LDA gives orthorhombic Ru3Co (Pmm2) a density of states N(E) averaged over approximately EF ± 0.2 eV of 1.050 states/eV per atom and a highest spin magnetic moment among all atomic sites of 0.000 Bohr magnetons.

LDA predicts that cubic AuCd3 (Pm-3m) (+0.8% equibiaxial strain in (001)) has a density of states N(E) averaged over approximately EF ± 0.2 eV of 0.297 states/eV per atom.